{"compound": "clean tungsten (110) surface", "system": "ordered monolayer of the phosphonic acid C12H27O3P (R-PO(OH)2 → RPO3H* + ½ H2, R = dodecyl), areal density 4.04 nm⁻², 2-molecule supercell", "method": "rev-vdW-DF2", "remark": "this kind of calculation missed its lab check; such tilts were far too large", "average chain tilt angle with respect to the surface normal [°]": 44}
{"compound": "H-passivated Si(111) surface with one H per top-layer Si", "system": "ordered monolayer of the alkyne C20H38 (Si-H* + R-C≡CH → Si-CH=CHR*, R = octadecyl), areal density 3.91 nm⁻², 2-molecule supercell", "method": "rev-vdW-DF2", "remark": "this kind of calculation missed its lab check; such tilts were far too large", "average chain tilt angle with respect to the surface normal [°]": 47.5}
{"compound": "α-quartz SiO2(0001) with 9.7 geminal silanols per nm²", "system": "ordered monolayer of the aminosilane C16H34F3NSi (O-H* + R-SiMe2(NMe2) → O-SiMe2R* + HNMe2, R = 12,12,12-trifluorododecyl), 3.25 molecules per nm², 2 per cell", "method": "rev-vdW-DF2", "remark": "this kind of calculation missed its lab check; such tilts were far too large", "average chain tilt angle with respect to the surface normal [°]": 51}
{"compound": "pristine TiN(100)", "system": "ordered monolayer of the phosphonic acid C4H11O3P (R-PO(OH)2 → RPO3* + H2, R = butyl), areal density 3.2 nm⁻², 2-molecule supercell", "method": "rev-vdW-DF2", "remark": "this kind of calculation missed its lab check; such tilts were far too large", "average chain tilt angle with respect to the surface normal [°]": 69}
{"compound": "clean ruthenium (0001) surface", "system": "ordered monolayer of the phosphonic acid C12H24F3O3P (R-PO(OH)2 → RPO3H* + ½ H2, R = 12,12,12-trifluorododecyl), areal density 4.54 nm⁻², 2-molecule supercell", "method": "rev-vdW-DF2", "remark": "this kind of calculation missed its lab check; such tilts were far too large", "average chain tilt angle with respect to the surface normal [°]": 36}
{"compound": "clean copper (111) surface", "system": "ordered monolayer of the phosphonic acid C6H6F9O3P (R-PO(OH)2 → RPO3H* + ½ H2, R = 1H,1H,2H,2H-perfluorohexyl), areal density 3.64 nm⁻², 2-molecule supercell", "method": "rev-vdW-DF2", "remark": "this kind of calculation missed its lab check; such tilts were far too large", "average chain tilt angle with respect to the surface normal [°]": 30.5}
{"compound": "bare (0001)-oriented α-Al2O3 substrate", "system": "ordered monolayer of the sulfonic acid C4H10O3S (R-SO3H → RSO3* + H*, R = butyl, H* on a surface anion), areal density 3.41 nm⁻², 2-molecule supercell", "method": "rev-vdW-DF2", "remark": "this kind of calculation missed its lab check; such tilts were far too large", "average chain tilt angle with respect to the surface normal [°]": 47}
{"compound": "pristine Cu2O(111)", "system": "ordered monolayer of the phosphonic acid C11H23O3P (R-PO(OH)2 → RPO3H* + H*, R = undec-10-enyl, H* on a surface anion), areal density 4.84 nm⁻², 3-molecule supercell", "method": "rev-vdW-DF2", "remark": "this kind of calculation missed its lab check; such tilts were far too large; a non-stoichiometric surface may be more stable; not every molecule is bonded to the surface; protons moved, so the layer isn't quite the equation's product; includes a rearrangement of the surface", "average chain tilt angle with respect to the surface normal [°]": 33.3}
{"compound": "clean cobalt (0001) surface", "system": "ordered monolayer of the amine C12H27N (R-NH2 → RNH2*, R = dodecyl), areal density 5.44 nm⁻², 2-molecule supercell", "method": "rev-vdW-DF2", "remark": "this kind of calculation missed its lab check; such tilts were far too large", "average chain tilt angle with respect to the surface normal [°]": 22}
{"compound": "(001) face of bare monoclinic HfO2", "system": "ordered monolayer of the amine C6H7N (R-NH2 → RNH2*, R = phenyl), areal density 3.79 nm⁻², 2-molecule supercell", "method": "rev-vdW-DF2", "remark": "this kind of calculation missed its lab check; such tilts were far too large", "average chain tilt angle with respect to the surface normal [°]": 35}
{"compound": "clean molybdenum (110) surface", "system": "ordered monolayer of the thiol C12H10S (R-SH → RS* + ½ H2, R = biphenyl-4-yl), areal density 4.09 nm⁻², 2-molecule supercell", "method": "rev-vdW-DF2", "remark": "this kind of calculation missed its lab check; such tilts were far too large", "average chain tilt angle with respect to the surface normal [°]": 24}
{"compound": "(001) face of bare monoclinic WO3", "system": "ordered monolayer of the thiol C6H6S (R-SH → RS* + H*, R = phenyl, H* on a surface anion), areal density 3.69 nm⁻², 2-molecule supercell", "method": "rev-vdW-DF2", "remark": "this kind of calculation missed its lab check; such tilts were far too large; protons moved, so the layer isn't quite the equation's product", "average chain tilt angle with respect to the surface normal [°]": 41}
{"compound": "bare Au(111)", "system": "ordered monolayer of the thiol C11H24S (R-SH → RS* + ½ H2, R = undecyl), 5.49 molecules per nm², 2 per cell", "method": "rev-vdW-DF2", "remark": "this kind of calculation missed its lab check; without the metal adatoms that real thiolates bind; such tilts were far too large; without the herringbone reconstruction", "average chain tilt angle with respect to the surface normal [°]": 26}
{"compound": "bare wurtzite ZnO(10-10)", "system": "ordered monolayer of the phosphonic acid C18H39O3P (R-PO(OH)2 → RPO3H* + H*, R = octadecyl, H* on a surface anion), 3.98 molecules per nm², 2 per cell", "method": "rev-vdW-DF2", "remark": "this kind of calculation missed its lab check; such tilts were far too large; a proton has passed between the heads, so the equation gives their average form", "average chain tilt angle with respect to the surface normal [°]": 46}
{"compound": "bare anatase TiO2(101)", "system": "ordered monolayer of the amine C6H7N (R-NH2 → RNH2*, R = phenyl), 5.17 molecules per nm², 2 per cell", "method": "rev-vdW-DF2", "remark": "this kind of calculation missed its lab check; such tilts were far too large", "average chain tilt angle with respect to the surface normal [°]": 26}
{"compound": "clean silver (111) surface", "system": "ordered monolayer of the carboxylic acid C5H10O2 (R-COOH → RCOO* + ½ H2, R = butyl), areal density 5.56 nm⁻², 2-molecule supercell", "method": "rev-vdW-DF2", "remark": "this kind of calculation missed its lab check; such tilts were far too large", "average chain tilt angle with respect to the surface normal [°]": 34}
{"compound": "(-111) face of bare monoclinic ZrO2", "system": "ordered monolayer of the sulfonic acid C18H38O3S (R-SO3H → RSO3* + H*, R = octadecyl, H* on a surface anion), areal density 4.51 nm⁻², 2-molecule supercell", "method": "rev-vdW-DF2", "remark": "this kind of calculation missed its lab check; such tilts were far too large", "average chain tilt angle with respect to the surface normal [°]": 41}